Calculated properties

We ran RPBE on rescaled r²SCAN geometries on a freestanding (10-10) thin film (t = 0.51 nm) of TaN (tantalum nitride) (P-6m2) (Ta-terminated upper face, dissimilar lower face, 4 atomic layers, I ∥ [0001] at 300 K) (remark: not checked against measurements; a lower magnetic state may have been missed) and found that its conductance per unit width in the ballistic limit (Fermi energy shifted by -0.2 eV) is 6.86 G₀/nm, its conductance per unit width in the ballistic limit (Fermi energy shifted by -0.1 eV) is 5.32 G₀/nm, its conductance per unit width in the ballistic limit (Fermi energy shifted by +0.1 eV) is 4.39 G₀/nm and its conductance per unit width in the ballistic limit (Fermi energy shifted by +0.2 eV) is 4.57 G₀/nm. We ran r2SCAN on a freestanding (100) thin film (t = 1.14 nm) of Rh (rhodium) (Fm-3m) (6-atomic-layer slab, ordered F adsorption on the top side at a coverage of 6.9 × 10¹⁴ atoms/cm², conduction along [011] at 300 K) (remark: not checked against measurements) and found that its ballistic Landauer conductance per width is 18.5 G₀/nm, its specific ballistic conductance Gb/A is 1.26 ×10¹⁵ S/m², its bulk-normalized ballistic conductance per area is 0.544, its (σ/τ)/(σ/τ)_bulk at equal constant τ is 0.371 and its ballistic conductance relative to the clean film along the same crystal direction is 0.682. We ran r2SCAN on a freestanding (0001) thin film (t = 2.99 nm) of Ru (ruthenium) (P63/mmc) (14-atomic-layer slab, ordered O adsorption on the top side at a coverage of 7.9 × 10¹⁴ atoms/cm², conduction along [11-20] at 300 K) (remark: not checked against measurements; a slightly lower magnetic state may exist) and found that its ballistic Landauer conductance per width is 49.5 G₀/nm, its specific ballistic conductance Gb/A is 1.29 ×10¹⁵ S/m², its bulk-normalized ballistic conductance per area is 0.881, its (σ/τ)/(σ/τ)_bulk at equal constant τ is 0.682 and its ballistic conductance relative to the clean film along the same crystal direction is 0.854. We ran r2SCAN on a freestanding (110) thin film (t = 0.95 nm) of Ir (iridium) (Fm-3m) (7 monolayers, 300 K, transport along [1-10]) (remark: not checked against measurements) and found that its ballistic Landauer conductance per width is 20.4 G₀/nm, its specific ballistic conductance Gb/A is 1.65 ×10¹⁵ S/m², its bulk-normalized ballistic conductance per area is 0.825 and its (σ/τ)/(σ/τ)_bulk at equal constant τ is 0.555. We ran r2SCAN on a freestanding (001) thin film (t = 2.28 nm) of TaP (tantalum phosphide) (I41md) (asymmetric slab of 16 atomic layers, Ta-terminated top surface, 300 K, transport along the higher-conductivity in-plane <100> direction) (remark: not checked against measurements; magnetic here, unlike the bulk, perhaps spuriously; functionals differ widely on its moments) and found that its conductance per unit width in the ballistic limit (Fermi energy shifted by -0.2 eV) is 10.9 G₀/nm, its conductance per unit width in the ballistic limit (Fermi energy shifted by -0.1 eV) is 9.76 G₀/nm, its conductance per unit width in the ballistic limit (Fermi energy shifted by +0.1 eV) is 6.22 G₀/nm and its conductance per unit width in the ballistic limit (Fermi energy shifted by +0.2 eV) is 5.72 G₀/nm. When a freestanding (111) thin film (t = 5.07 nm) of Al (aluminum) (Fm-3m) (22 monolayers, 300 K, transport along [1-21]) is calculated with RPBE on rescaled r²SCAN geometries (remark: not checked against measurements), the conductance per unit width in the ballistic limit (Fermi energy shifted by -0.2 eV) is 79.1 G₀/nm, the conductance per unit width in the ballistic limit (Fermi energy shifted by -0.1 eV) is 79.1 G₀/nm, the conductance per unit width in the ballistic limit (Fermi energy shifted by +0.1 eV) is 79.6 G₀/nm and the conductance per unit width in the ballistic limit (Fermi energy shifted by +0.2 eV) is 80.2 G₀/nm. We ran r2SCAN on a freestanding (010) thin film (t = 0.18 nm) of PtSi (platinum silicide) (Pnma) (1 atom thick, at 300 K, current in the [001] direction) (remark: not checked against measurements; as cut, the layer is separate chains rather than a bonded sheet; partly reconstructed from the ideal cut; very sensitive to the Fermi level) and found that its conductance per unit width in the ballistic limit (Fermi energy shifted by -0.2 eV) is 1.52 G₀/nm, its conductance per unit width in the ballistic limit (Fermi energy shifted by -0.1 eV) is 0.989 G₀/nm, its conductance per unit width in the ballistic limit (Fermi energy shifted by +0.1 eV) is 0.402 G₀/nm and its conductance per unit width in the ballistic limit (Fermi energy shifted by +0.2 eV) is 0.590 G₀/nm. When a freestanding (111) thin film (t = 0.24 nm) of Au (gold) (Fm-3m) (1 atom thick, at 300 K, current in the [10-1] direction) is calculated with r2SCAN (remark: not checked against measurements), the ballistic Landauer conductance per width is 3.11 G₀/nm, the specific ballistic conductance Gb/A is 1.01 ×10¹⁵ S/m², the bulk-normalized ballistic conductance per area is 1.12 and the (σ/τ)/(σ/τ)_bulk at equal constant τ is 1.28. We ran PBEsol on rescaled r²SCAN geometries on a freestanding (111) thin film (t = 1.74 nm) of CoSi2 (cobalt disilicide) (Fm-3m) (17 atomic layers, symmetric Si termination, as-cut d12 = 1.53 Å to the subsurface Si layer, T = 300 K, I ∥ [1-21]) (remark: not checked against measurements) and found that its ballistic Landauer conductance per width is 16.9 G₀/nm, its specific ballistic conductance Gb/A is 0.755 ×10¹⁵ S/m², its bulk-normalized ballistic conductance per area is 0.922 and its (σ/τ)/(σ/τ)_bulk at equal constant τ is 0.778. We ran r²SCAN on rescaled PBEsol geometries on a freestanding (111) thin film (t = 1.36 nm) of Pt (platinum) (Fm-3m) (6 monolayers, 300 K, transport along [10-1]) (remark: not checked against measurements) and found that its ballistic Landauer conductance per width is 31.3 G₀/nm, its specific ballistic conductance Gb/A is 1.78 ×10¹⁵ S/m², its bulk-normalized ballistic conductance per area is 0.874 and its (σ/τ)/(σ/τ)_bulk at equal constant τ is 0.753. We ran r2SCAN on a free-standing 1.05 nm thick (100) film of IrAl (Pm-3m) (7 atomic layers, both faces Al-terminated, 300 K, current along [010]) (remark: not checked against measurements; magnetic here, unlike the bulk, perhaps spuriously) and found that its conductance per unit width in the ballistic limit (Fermi energy shifted by -0.2 eV) is 5.90 G₀/nm, its conductance per unit width in the ballistic limit (Fermi energy shifted by -0.1 eV) is 5.80 G₀/nm, its conductance per unit width in the ballistic limit (Fermi energy shifted by +0.1 eV) is 6.81 G₀/nm and its conductance per unit width in the ballistic limit (Fermi energy shifted by +0.2 eV) is 7.73 G₀/nm. When a freestanding (001) thin film (t = 1.7 nm) of TiSi2 (titanium disilicide) (Fddd) (a < b < c setting, 8 atomic layers thick, ordered N adlayer on the top surface at 5.1 atoms/nm², T = 300 K, transport along [1-10]) is calculated with r2SCAN (remark: not checked against measurements; magnetic here, unlike the bulk, perhaps spuriously; functionals differ widely on its moments), the conductance per unit width in the ballistic limit (Fermi energy shifted by -0.2 eV) is 10.8 G₀/nm, the conductance per unit width in the ballistic limit (Fermi energy shifted by -0.1 eV) is 10.0 G₀/nm, the conductance per unit width in the ballistic limit (Fermi energy shifted by +0.1 eV) is 9.50 G₀/nm and the conductance per unit width in the ballistic limit (Fermi energy shifted by +0.2 eV) is 9.99 G₀/nm. We ran PBEsol + non-self-consistent spin-orbit coupling on rescaled r²SCAN geometries on a freestanding (100) thin film (t = 1.1 nm) of Mo (molybdenum) (Im-3m) (7 monolayers, 300 K, transport along [001]) (remark: not checked against measurements; functionals differ widely on its moments) and found that its conductance per unit width in the ballistic limit (Fermi energy shifted by -0.2 eV) is 10.2 G₀/nm, its conductance per unit width in the ballistic limit (Fermi energy shifted by -0.1 eV) is 12.9 G₀/nm, its conductance per unit width in the ballistic limit (Fermi energy shifted by +0.1 eV) is 14.1 G₀/nm and its conductance per unit width in the ballistic limit (Fermi energy shifted by +0.2 eV) is 14.1 G₀/nm. When a freestanding (010) thin film (t = 1.84 nm) of NiSi (nickel monosilicide) (Pnma) (11-atomic-layer slab, ordered N adsorption on the top side at a coverage of 3.5 × 10¹⁴ atoms/cm², conduction along [100] at 300 K) is calculated with RPBE on rescaled r²SCAN geometries (remark: not checked against measurements), the ballistic Landauer conductance per width is 11.3 G₀/nm, the specific ballistic conductance Gb/A is 0.470 ×10¹⁵ S/m², the bulk-normalized ballistic conductance per area is 0.738, the (σ/τ)/(σ/τ)_bulk at equal constant τ is 0.523 and the ballistic conductance relative to the clean film along the same crystal direction is 0.795. When a free-standing 0.68 nm thick (110) film of WSi2 (I4/mmm) (3 atomic layers, with 5.6 N atoms/nm² adsorbed in an ordered layer on the top face, 300 K, current along [1-10]) is calculated with r2SCAN (remark: not checked against measurements), the conductance per unit width in the ballistic limit (Fermi energy shifted by -0.2 eV) is 4.88 G₀/nm, the conductance per unit width in the ballistic limit (Fermi energy shifted by -0.1 eV) is 5.43 G₀/nm, the conductance per unit width in the ballistic limit (Fermi energy shifted by +0.1 eV) is 5.53 G₀/nm and the conductance per unit width in the ballistic limit (Fermi energy shifted by +0.2 eV) is 4.71 G₀/nm. We ran r2SCAN on a free-standing 1.11 nm thick (0001) film of MoP (P-6m2) (7 atomic layers, both faces Mo-terminated, with 5.5 H atoms/nm² adsorbed in an ordered layer on the top face, 300 K, current along [1-100]) (remark: not checked against measurements) and found that its conductance per unit width in the ballistic limit (Fermi energy shifted by -0.2 eV) is 9.48 G₀/nm, its conductance per unit width in the ballistic limit (Fermi energy shifted by -0.1 eV) is 8.70 G₀/nm, its conductance per unit width in the ballistic limit (Fermi energy shifted by +0.1 eV) is 8.38 G₀/nm and its conductance per unit width in the ballistic limit (Fermi energy shifted by +0.2 eV) is 8.14 G₀/nm. When a freestanding (001) thin film (t = 1.18 nm) of NbAs (niobium arsenide) (I41md) (at 300 K, transport along the less conducting in-plane <100> axis, 8 atomic planes, top and bottom surfaces differ, upper one terminated by Nb) is calculated with RPBE on rescaled r²SCAN geometries (remark: not checked against measurements), the conductance per unit width in the ballistic limit (Fermi energy shifted by -0.2 eV) is 6.30 G₀/nm, the conductance per unit width in the ballistic limit (Fermi energy shifted by -0.1 eV) is 5.05 G₀/nm, the conductance per unit width in the ballistic limit (Fermi energy shifted by +0.1 eV) is 4.20 G₀/nm and the conductance per unit width in the ballistic limit (Fermi energy shifted by +0.2 eV) is 3.62 G₀/nm. We ran PBEsol on rescaled r²SCAN geometries on a free-standing 1.13 nm thick (110) film of MoSi2 (I4/mmm) (5 atomic layers, 300 K, current along [1-10]) (remark: not checked against measurements) and found that its ballistic Landauer conductance per width is 5.93 G₀/nm, its specific ballistic conductance Gb/A is 0.407 ×10¹⁵ S/m², its bulk-normalized ballistic conductance per area is 3.34 and its (σ/τ)/(σ/τ)_bulk at equal constant τ is 2.42. We ran PBEsol on rescaled r²SCAN geometries on a freestanding (111) thin film (t = 1.55 nm) of NiSi2 (nickel disilicide) (Fm-3m) ([10-1] transport at 300 K, 15 atomic layers, two Si-terminated surfaces with an as-cut outer Si–Ni interlayer distance of 0.78 Å) (remark: not checked against measurements) and found that its ballistic Landauer conductance per width is 9.87 G₀/nm, its specific ballistic conductance Gb/A is 0.491 ×10¹⁵ S/m², its bulk-normalized ballistic conductance per area is 0.841 and its (σ/τ)/(σ/τ)_bulk at equal constant τ is 0.735. We ran PBEsol on rescaled r²SCAN geometries on a free-standing 0.84 nm thick (0001) film of VSi2 (P6222) (4 atomic layers, 300 K, current along [10-10]) (remark: not checked against measurements) and found that its ballistic Landauer conductance per width is 4.82 G₀/nm, its specific ballistic conductance Gb/A is 0.444 ×10¹⁵ S/m², its bulk-normalized ballistic conductance per area is 1.05, its (σ/τ)/(σ/τ)_bulk at equal constant τ is 1.22 and its ratio of majority-spin to total ballistic conductance is 45 %. We ran RPBE on rescaled r²SCAN geometries on a freestanding (111) thin film (t = 1.45 nm) of Cu (copper) (Fm-3m) (7 monolayers, 300 K, transport along [1-21]) (remark: not checked against measurements) and found that its ballistic Landauer conductance per width is 20.5 G₀/nm, its specific ballistic conductance Gb/A is 1.07 ×10¹⁵ S/m², its bulk-normalized ballistic conductance per area is 0.999 and its (σ/τ)/(σ/τ)_bulk at equal constant τ is 0.969. We ran PBEsol on rescaled r²SCAN geometries on a freestanding (110) thin film (t = 1.12 nm) of W (tungsten) (Im-3m) (5 monolayers, 300 K, transport along [1-1-1]) (remark: not checked against measurements) and found that its conductance per unit width in the ballistic limit (Fermi energy shifted by -0.2 eV) is 16.3 G₀/nm, its conductance per unit width in the ballistic limit (Fermi energy shifted by -0.1 eV) is 16.6 G₀/nm, its conductance per unit width in the ballistic limit (Fermi energy shifted by +0.1 eV) is 19.4 G₀/nm and its conductance per unit width in the ballistic limit (Fermi energy shifted by +0.2 eV) is 20.7 G₀/nm. When a freestanding (110) thin film (t = 3.04 nm) of NiAl (nickel monoaluminide) (Pm-3m) (15-atomic-layer slab, ordered O adsorption on the top side at a coverage of 8.6 × 10¹⁴ atoms/cm², conduction along [001] at 300 K) is calculated with RPBE on rescaled r²SCAN geometries (remark: not checked against measurements), the conductance per unit width in the ballistic limit (Fermi energy shifted by -0.2 eV) is 32.5 G₀/nm, the conductance per unit width in the ballistic limit (Fermi energy shifted by -0.1 eV) is 32.3 G₀/nm, the conductance per unit width in the ballistic limit (Fermi energy shifted by +0.1 eV) is 29.8 G₀/nm and the conductance per unit width in the ballistic limit (Fermi energy shifted by +0.2 eV) is 30.2 G₀/nm. When a freestanding (100) thin film (t = 0.61 nm) of Al3Sc (scandium trialuminide) (Pm-3m) (thickness 3 atomic layers, two Al-terminated surfaces, plus an ordered top-side H adlayer, areal density 6 at./nm², T = 300 K, I ∥ [011]) is calculated with RPBE on rescaled r²SCAN geometries (remark: not checked against measurements), the ballistic Landauer conductance per width is 5.30 G₀/nm, the specific ballistic conductance Gb/A is 0.662 ×10¹⁵ S/m², the bulk-normalized ballistic conductance per area is 1.18, the (σ/τ)/(σ/τ)_bulk at equal constant τ is 0.990 and the ballistic conductance relative to the clean film along the same crystal direction is 0.926.